## the first intermediate in the aqueous cleavage of the Zr-O bond of ZrF3-OSi(OH)3 (a cluster model of a silicate of Zr) by F⁻, 3 further explicit waters, etchant at 1 mol/L, a path on which the metal first binds the new group; at this point: with the bond whole and a new group other than water on the metal
ωB97M-V/SMD//B3LYP-D4 results
Zr-O Wiberg bond order (bond to the leaving group): 0.71
intrinsic atomic orbital charge on the central Zr: 1.84 e
intrinsic atomic orbital charge on the leaving O: -0.98 e